DFT results

Within r2SCAN + Landauer transport, ruthenium at the symmetric [-111] tilt boundary Σ7 (321) of fcc copper (substituted for Cu, areal solute concentration 1.05 atoms/nm²) (remark: this method missed its lab check on pure metals' clean boundaries; what a magnetic solute adds depends strongly on the functional; the functionals differ on the solute's moment; may not be converged) is found to have an impurity-induced excess boundary resistance (resistance × area) of 0.164 fΩ m², a resistance–area product (RA) of 0.321 fΩ m², a mean electron reflectivity of 26.8 % and a Landauer–Büttiker conductance per unit area of 0.8371 ×10¹⁵ S/m².
one Sc atom filling a single Ni vacancy 1.4 Å beneath the Al-terminated (100) facet of NiAl was studied in BEEF-vdW on rescaled rev-vdW-DF2 geometries (remark: the same calculation in rev-vdW-DF2 missed its lab check on pure metals; the clean slab may be magnetic; metastable, as a structure with a displaced host atom lies lower), where its formation energy of substitutional Sc on the Ni site, referenced to solid Sc and ferromagnetic solid Ni equals 1.27 eV.